Crystal; Method; Remark; Result
Ag (111) (Fm-3m)/TbHg (111) (Pm-3m) interface; r2SCAN+rVV10; -; "ideal work of separation 1.98 J/m²; closest atomic contact across the interface 2.71 Å; work function of Ag minus that of TbHg 0.62 eV"
R-3c IrF3(10-11) on P42/mnm Bi2MgO6(100); r2SCAN+rVV10; -; "ideal work of separation 2.40 J/m²; closest atomic contact across the interface 1.76 Å; interface dipole Δ 2.57 eV"
In (101)/Zr-terminated 211 MAX-structured Zr2SnC (0001) stack; r2SCAN+rVV10; -; "ideal work of separation 3.03 J/m²; min(W_sep, 2γ_metal) 1.03 J/m²; contact angle (CA) 0 degrees; interfacial separation 2.43 Å"
RbHoSe2 (10-14) (R-3m)/ZrO2 (110) (P21/c) interface; r2SCAN+rVV10; -; "ideal work of separation 0.72 J/m²; closest atomic contact across the interface 2.20 Å; interface dipole Δ 0.14 eV"
TlCl (100) (Pm-3m)/SmSF (001) (P4/nmm) interface; r2SCAN+rVV10; -; "ideal work of separation 0.28 J/m²; closest atomic contact across the interface 3.50 Å; interface dipole Δ -0.76 eV"
Na2Se (111) (Fm-3m)/Ag3PSe4 (010) (Pmn21) interface; r2SCAN+rVV10; -; "ideal work of separation 0.41 J/m²; closest atomic contact across the interface 2.54 Å; interface dipole Δ -1.73 eV"
Nb (110)/FeB-structured TiB (210) stack; r2SCAN+rVV10; -; "ideal work of separation 4.44 J/m²; min(W_sep, 2γ_metal) 4.44 J/m²; contact angle (CA) 38 degrees; interfacial separation 1.79 Å"
YNi2 (110) (Fd-3m)/CaCrO4 (101) (I41/amd) interface; r2SCAN+rVV10; this method failed a lab check: work of separation; ideal work of separation 3.29 J/m²